Crystal  Space group  Method  Result
AlAsInP  R3m  PBEsol  mass density 4.276 g/cc; average nearest-neighbor distance 2.470 angstrom; a-axis length 4.073 angstrom; c-axis length 20.09 angstrom; mean bond length between the As site and its 4 nearest neighbours 2.535 angstrom
HfMg2O6Sn  P4/mmm  PBEsol  mass density 5.675 g/cc; average nearest-neighbor distance 2.162 angstrom; a-axis length 4.024 angstrom; c-axis length 7.983 angstrom; mean bond length between the Mg site and its 12 nearest neighbours 2.838 angstrom